Simulation summary

Zn3Mn6O16 (P21) by r2SCAN+U -> net spin moment 0.64 μ_B/atom
Y4RuIn2 (C2/m) by r2SCAN meta-GGA -> net spin moment 0.00 μ_B/atom
tetragonal Zr2Fe2Ga (P4/mbm, tetragonal) by r2SCAN meta-GGA -> net spin moment 0.65 μ_B/atom
orthorhombic Ti5Si (Cmmm, orthorhombic) by r2SCAN meta-GGA -> net spin moment 0.00 μ_B/atom
orthorhombic Cr2PdAu8 (Immm, orthorhombic) by r2SCAN meta-GGA -> net spin moment 0.00 μ_B/atom
tetragonal Ni12In3Sb (P4/mmm, tetragonal) by r2SCAN meta-GGA -> net spin moment 0.00 μ_B/atom
tetragonal CuCrTeO6 (P4_2nm, tetragonal) by r2SCAN meta-GGA -> net spin moment 0.11 μ_B/atom
Ag2MnF8 (P-3m1) by r2SCAN+U -> net spin moment 0.00 μ_B/atom
cubic Ba2NpTiO6 (Fm-3m, cubic) by r2SCAN meta-GGA -> net spin moment 0.00 μ_B/atom
hexagonal Zr3Ti2Ni3 (P6_3/mcm, hexagonal) by r2SCAN meta-GGA -> net spin moment 0.00 μ_B/atom
Fe4Ni15Zn (P4/mmm) by r2SCAN meta-GGA -> net spin moment 1.12 μ_B/atom
triclinic Cr(NH3)2HP2O7·3H2O (P-1, triclinic) by r2SCAN+U+rVV10 -> net spin moment 0.00 μ_B/atom
Na2UF6 (Immm) by r2SCAN+U -> net spin moment 0.00 μ_B/atom
orthorhombic La5NiIn2 (Pbam, orthorhombic) by r2SCAN meta-GGA -> net spin moment 0.00 μ_B/atom
MnPd3Au12 (P4/mmm) by r2SCAN meta-GGA -> net spin moment 0.00 μ_B/atom
Hf3TiCr8 (P3m1) by r2SCAN meta-GGA -> net spin moment 0.00 μ_B/atom